| formula | symmetry | case | method | lowest optical phonon at the zone centre (negative if imaginary) [cm⁻¹] |
|---|---|---|---|---|
| ScInAlN3 | P4mm, No. 99 | - | PET-OMat-S (machine-learned potential) | -202.8 |
| HgZnTe2 | P-4m2, No. 115 | - | PET-OMat-S (machine-learned potential) | 31.85 |
| ZrWO5 | Amm2, No. 38 | - | SevenNet-0 (machine-learned potential) | -95.93 |
| TiPBr | P-6m2, No. 187 | (0001) biaxial strain, ε = +1.5% | rVV10 | 13.72 |
| Cu4SnSiO8 | C2/m, No. 12 | - | SevenNet-0 (machine-learned potential) | 67.58 |
| KTlCl2 | P-3m1, No. 164 | in the unit cell of KTlBr2 | r²SCAN | 14.93 |
| AgCu5Sn2 | Pm, No. 6 | - | SevenNet-0 (machine-learned potential) | 59.23 |
| ErP2 | P6/mmm, No. 191 | - | MACE-MPA-0 (machine-learned potential) | 112.0 |
| InSe | - | sheet | DFT-LDA | 37.23 |
| CdHgS2 | P3m1 | - | PET-OMAD-S (machine-learned potential) | 28.79 |
| titanium(IV) telluride (TiTe2) | Fd-3m, No. 227 | in the unit cell of SnTe2 | GGA-PBEsol | 61.93 |
| RuGe | Pm-3m, No. 221 | +2.4% uniaxial deformation along [001], cell otherwise fixed | PET-OMat-S (machine-learned potential) | 141.7 |
| Li2F | P-3m1 | on the lattice of Ag2F | PBE+SOC | 113.0 |
| HfSn5N8 | I-4, No. 82 | - | PET-OMat-S (machine-learned potential) | 67.26 |
| Ga4As3P | P-43m, No. 215 | - | PET-OMat-S+D3(BJ) (machine-learned potential) | 67.41 |
| In4Sb3P | P-43m | +0.75% uniaxial strain along [110] | MACE-MPA-0+D3(BJ) (machine-learned potential) | 39.04 |
| TaNbC | P3m1, No. 156 | - | PET-OMAD-S (machine-learned potential) | 138.8 |
| InGaN2 | P3m1 | - | PET-OMat-S (machine-learned potential) | 111.4 |
| low cristobalite (silicon(IV) oxide) | - | -1.5% uniaxial strain parallel to [001] | optB88-vdW | 72.83 |
| AgAu2Pt | F-43m, No. 216 | - | PET-MAD-S 1.6 (machine-learned potential) | 83.09 |
| Cd2SSe | R3m | - | Stillinger-Weber (force field) | 84.74 |
| KGaGeO4 | P6_3, No. 173 | - | MACE-MPA-0+D3(BJ) (machine-learned potential) | -72.87 |
| cinnabar-type mercury(II) selenide | P3_221, No. 154 | (0001) biaxial strain, ε = +2.25% | PBE+D3(BJ) | 28.81 |
| Ga5AlN6 | Cm, No. 8 | - | GFN1-xTB (tight binding) | 96.43 |